At the HSE06 level, S incorporated on the N sublattice complexed with a vacant B site in c-BN (charge +1, spin 1/2, about Cs symmetry, nucleus: B with 3 N at 1.53 to 1.55 Å and 1 S at 1.89 Å, 3.08 Å from the atom with the most spin) (remark: may be spin-contaminated) shows a ¹¹B quadrupolar coupling constant CQ of 1.12 MHz, a nuclear quadrupole coupling asymmetry η of 0.34, a Voronoi atomic spin population ρ of -0.056 electrons, a s contribution to the site's PAW-sphere spin magnetisation of -0.006 electrons and a p-projected spin magnetization within the atom's PAW sphere of -0.036 electrons.

According to r2SCAN on HSE06 geometries, B incorporated on the Si sublattice complexed with the F interstitial in 4H-CSi (4H polytype, charge -1, spin 1/2, on the quasi-cubic site of Si, about C1 symmetry, nucleus: B with 1 F at 1.39 Å and 3 C at 1.71 to 1.72 Å, part of the defect, 3.22 Å from the atom with the most spin) (remark: this charge is never the stable one) has a ¹¹B quadrupolar coupling constant CQ of 1.34 MHz and a Voronoi atomic spin population ρ of 0.015 electrons.

At the HSE06 level, B incorporated on the Mg sublattice complexed with Na incorporated on the Mg sublattice in magnesium oxide (MgO) (Fm-3m) (charge -1, spin 1/2, about Cs symmetry, nucleus: B with 3 O at 1.52 to 1.57 Å, 2 Mg at 2.53 Å and 1 Na at 2.56 Å, part of the defect and with the most spin) shows a ¹¹B quadrupolar coupling constant CQ of -1.39 MHz, a nuclear quadrupole coupling asymmetry η of 0.59, a Voronoi atomic spin population ρ of 0.646 electrons, a s contribution to the site's PAW-sphere spin magnetisation of 0.125 electrons and a p-projected spin magnetization within the atom's PAW sphere of 0.271 electrons.